Calculated properties

At the PBEsol level, BLiO$_{4}$Si in I$\bar{4}$, #82 (under 15 GPa) shows a ΔV/V$_{0}$ of -11.31 %. At the PBEsol level, the Ta-W compound TaW$_{3}$ in Cmmm, #65 shows an a of 3.179 Å, a lattice parameter b of 4.510 Å, a unit-cell parameter c of 8.992 Å, a mass density of 18.87 g cm⁻³ and a mean distance to the closest neighbouring atom of 2.728 Å. According to r2SCAN, the zirconium ruthenium nitride ZrRuN in P4/nmm, #129 has a volume per atom of 14.1 A^3/atom. According to PBEsol+SOC, the tungsten vanadium carbide WVC$_{2}$ in R3m, #160 has a calculated band-gap energy of 0.00 eV. According to PBEsol, the Ta-W-Co compound TaWCo$_{6}$ in P$\bar{6}$m2, #187 (remark: without LO-TO splitting) has a highest Γ-point phonon frequency of 313 cm^-1. At the PBE+D4 level, the aluminum nitride AlN (+0.5% (0001) biaxial strain) shows an E(ε) − E(0) of 0.687 meV/atom and an average in-plane stress (tensile positive) of 2.276 GPa. According to vdW-DF-C09, the Y-Ga compound YGa$_{2}$ in P6/mmm, #191 has an electronic density of states near the Fermi level (within about 0.2 eV) of 0.438 states/eV per atom and an average Fermi velocity of 6.138 10⁵ m/s. At the PBE level, L12 PdPt$_{3}$ (remark: doubtful) shows an electronic density of states near the Fermi level (within about 0.4 eV) of 1.567 states/eV per atom.